When a C atom (in a molecule with no bond to the surface; bonded to 3 H and C; one of 4 alike) of intact adsorbed SiH3(NiPr2) on low-cristobalite SiO2 (101) facet terminated by single silanols at 4.9/nm² (coverage 0.61 per nm²) is calculated with HSE06 ΔSCF on r2SCAN+rVV10 geometries (remark: not checked against measurements), the C 1s core-level shift (CLS) from the line of C with bonds to 3 H and to C in gas-phase SiH3(NiPr2) is 0.07 eV.